Within r2SCAN, NaAgCaF4 in Imma is found to have a non-SOC r2SCAN band gap of 2.97 eV.
C13H9FO3 in P-1 was studied in r2SCAN, where its non-SOC r2SCAN band gap equals 3.25 eV.
Within r2SCAN, RbNaTiS3 in Cmcm is found to have a non-SOC r2SCAN band gap of 1.54 eV.
RbKAuSb in Ama2 was studied in r2SCAN, where its non-SOC r2SCAN band gap equals 1.33 eV.
berlinite (AlPO4) in P3121 was studied in r2SCAN, where its non-SOC r2SCAN band gap equals 6.53 eV. Measurements on AlPO4 (phase not stated) find an optical gap of 8.1 eV.
Within r2SCAN, Na3TaSe3S in R3m is found to have a non-SOC r2SCAN band gap of 3.12 eV.
Ga2TiO5 in C2/c was studied in r2SCAN, where its non-SOC r2SCAN band gap equals 2.82 eV.
Within r2SCAN, PbSe2 in Pnnm is found to have a non-SOC r2SCAN band gap of 0.38 eV.